Computed values

## rucklidgeite (Bi$_2$PbTe$_4$), free-standing 2D crystal, 2-layer-thick film
DFT-LDA results
cleavage energy: 0.31 J m-2